Computed values

r²SCAN+rVV10 predicts that Hg(SCN)Cl (space group #62) has a density of 4.64 g/cm³, an energy above competing phases of 268 meV/atom and a cohesive energy of 3.59 eV/atom.

In the lab, GeAs (tetragonal high-pressure phase (distorted NaCl), quenched, I4mm) shows a density of 6.1 g/cm³ (X-ray density). r²SCAN+rVV10 predicts that GeAs (space group R3m) has a density of 5.08 g/cm³, an energy above competing phases of 20 meV/atom and a cohesive energy of 3.60 eV/atom.

GGA-PBEsol gives SrAlSi3 (strontium aluminum silicide) (space group #107) a density of 3.32 g/cm³ and a states at Fermi level of 0.30 per eV per atom.

r²SCAN gives intermetallic MgAl2 (space group #139) a density of 2.42 g/cm³, a cohesive energy of 2.94 eV/atom and a states at Fermi level of 0.392 per eV per atom.

In the lab, CaMg2As2 (P-3m1) shows a density of 3.4 g/cm³ (Al2CaSi2 type, X-ray density). r²SCAN gives CaMg2As2 (calcium magnesium arsenide) (space group #164) a density of 3.40 g/cm³, an energy above competing phases of -107 meV/atom and a cohesive energy of 3.39 eV/atom.

GGA-PBEsol predicts that Zr6CuBi2 (space group P-62m) has a density of 8.73 g/cm³ and a states at Fermi level of 0.88 per eV per atom.

r²SCAN predicts that CaCu5-type LaCu5 has a density of 8.13 g/cm³, an energy above competing phases of -13 meV/atom, a cohesive energy of 4.04 eV/atom and a states at Fermi level of 0.61 per eV per atom.

r²SCAN+rVV10 predicts that AgBiCdSe3 (space group Imm2) has a density of 7.71 g/cm³, an energy above competing phases of 38 meV/atom and a cohesive energy of 2.95 eV/atom.

r²SCAN+rVV10 gives Cs2Mo3P3 (cesium molybdenum phosphide) (space group #187) a density of 5.13 g/cm³, an energy above competing phases of 80 meV/atom, a cohesive energy of 4.26 eV/atom and a states at Fermi level of 0.58 per eV per atom.

GGA-PBE predicts that SrPb2AcO6 (space group Imm2) has a density of 8.35 g/cm³, an energy above competing phases of 79 meV/atom, a cohesive energy of 4.88 eV/atom and a states at Fermi level of 0.12 per eV per atom.

r²SCAN predicts that CuZn2InO4 (copper zinc indium oxide) (space group #164) has a density of 6.11 g/cm³, an energy above competing phases of -1 meV/atom and a cohesive energy of 4.07 eV/atom.

As measured, UO3 (phase not stated) has a density of 7.29 g/cm³ (288 to 298 K). r²SCAN+rVV10 predicts that UO3 (space group Cmmm) has a density of 5.45 g/cm³ and a cohesive energy of 6.68 eV/atom.

r²SCAN+rVV10 gives CsBaSb (space group P63/mmc) a density of 5.25 g/cm³, an energy above competing phases of -42 meV/atom and a cohesive energy of 2.95 eV/atom.

Measurements on NaAlSiO4 (nephelite, P63) find a density of 2.61 g/cm³ (specific gravity). r²SCAN predicts that NaAlSiO4 (space group #82) has a density of 2.55 g/cm³, an energy above competing phases of 25 meV/atom and a cohesive energy of 5.91 eV/atom.

r²SCAN+rVV10 gives ZnSc2S4 (zinc scandium sulfide) (space group #227) a density of 3.30 g/cm³, an energy above competing phases of 2 meV/atom and a cohesive energy of 5.06 eV/atom.

When Si2ON2 (Cmc21) is measured, the density is 2.8 g/cm³ (theoretical (fully dense) density). r²SCAN predicts that disilicon dinitride oxide (Si2ON2) (space group #15) has a density of 4.15 g/cm³, an energy above competing phases of 379 meV/atom and a cohesive energy of 5.80 eV/atom.